Computed values

Neutral bismuth on the copper site in AgCuBiO4 (Imma, No. 74) (simulation box of 28 atoms) was studied in HSEsol, where its total magnetic moment per cell equals 3.117 μB and its maximum local spin moment equals 0.715 μB. Within DFT (r2SCAN), aluminum incorporated on the manganese sublattice in HMnOCl (Cmc21, No. 36) (1 in every 8 substituted) is found to have a total magnetic moment per cell of 4 μB and a maximum local spin moment of 4.378 μB. Bromine incorporated on the oxygen sublattice (site 3 of 3) in double perovskite MgLa2TiO6 (1 in every 24 substituted) was studied in DFT (r2SCAN), where its total magnetic moment per cell equals 1 μB and its maximum local spin moment equals 0.263 μB. Phosphorus incorporated on the selenium sublattice (site 2 of 3) in Ba2GeSe4 (P21/m, No. 11) (1 in every 16 substituted) was studied in DFT (LDA), where its total magnetic moment per cell equals 1 μB and its maximum local spin moment equals 0.286 μB. Within DFT (LDA), rhenium incorporated on the silicon sublattice in barium disilicide (P4332, No. 212) (1 in every 16 substituted) (remark: doubtful) is found to have a total magnetic moment per cell of 0.001 μB and a maximum local spin moment of 0.000 μB. Within DFT (r2SCAN), a neutral indium vacancy (next to 4 P) in In4NP3 (Amm2, No. 38) (simulation box of 32 atoms) (remark: doubtful: the moment doesn't fit the electron count, so bands are partly filled on this k-mesh) is found to have a total magnetic moment per cell of 0.778 μB and a maximum local spin moment of 0.096 μB. Within DFT (LDA), a neutral H vacancy in HgC4N2H4Br2 (C2/m) (26-atom cell) is found to have a total magnetic moment per cell of 1 μB and a maximum local spin moment of 0.736 μB. Bi substituting for Se (site 2 of 2) in Cd5Zn5S8Se2 (Cm) (1 in 4) was studied in DFT (LDA) (remark: doubtful), where its total magnetic moment per cell equals 0.333 μB and its maximum local spin moment equals 0.163 μB. Tungsten incorporated on the magnesium sublattice in magnesium sesquicarbide (C2/m, No. 12) (1 in every 16 substituted) was studied in DFT (r2SCAN), where its total magnetic moment per cell equals 2 μB. Within DFT (PBEsol), Au substituting for Zn (next to 4 Se) in HgZnSeTe (P-4m2) (1 in 8) (remark: doubtful) is found to have a total magnetic moment per cell of 0.276 μB and a maximum local spin moment of 0.053 μB. Within DFT (LDA), a neutral tellurium vacancy (4-fold site) in Y2PbTe4 (P-1, No. 2) (simulation box of 35 atoms) is found to have a total magnetic moment per cell of 0.000 μB and a maximum local spin moment of 0.000 μB. Zinc incorporated on the indium sublattice in MgInGaO4 (Imma, No. 74) (1 in every 4 substituted) was studied in DFT (r2SCAN), where its total magnetic moment per cell equals 0.999 μB and its maximum local spin moment equals 0.173 μB.